PaSeBr (space group Pmmn) was studied in HSE06, where its computed smallest direct band-gap energy Eg,dir equals 0.48 eV. Within HSE06, SrGa₂O(BO₃)₂ (space group R32) is found to have a computed smallest direct band-gap energy Eg,dir of 5.75 eV and a computed band-gap energy (incl. SOC) of 5.71 eV.